According to MACE-MPA-0 (machine-learned potential), AlGa<sub>6</sub>Sb<sub>7</sub> in Imm2 has a polycrystalline shear modulus in the Voigt-Reuss-Hill approximation of 25.47 GPa, a VRH-averaged elastic modulus E of 65.28 GPa, an isotropic Poisson ratio (VRH) of 0.281, an empirically estimated Vickers hardness of 3.847 GPa, a polycrystalline P-wave velocity of 4.028 km s⁻¹ and a transverse sound velocity v<sub>t</sub> of the polycrystalline aggregate of 2.222 km s⁻¹.